{"formula": "cotunnite HfO2", "xc": "PBE", "longest Hf–neighbour distance in the first coordination sphere [Å]": 2.272}